Computed values

LuAgP2Se6 homobilayer | r2SCAN+rVV10 | normal stiffness per unit area: 42.3 GPa/nm | interfacial shear stiffness: 16.9 GPa/nm | interlayer gap measured between outermost atom centers: 3.19 Å
HfNCl homobilayer | r2SCAN+rVV10 (remark: this method failed a lab check: normal stiffness) | normal stiffness per unit area: 49.9 GPa/nm
2L-As2S3 (SG 2) | r2SCAN+rVV10 (remark: this method failed a lab check: normal stiffness) | normal stiffness per unit area: 60.7 GPa/nm
2L-Mg3Si2O5(OH)4 (SG 185) | r2SCAN+rVV10 (remark: this method failed a lab check: normal stiffness) | normal stiffness per unit area: 77.3 GPa/nm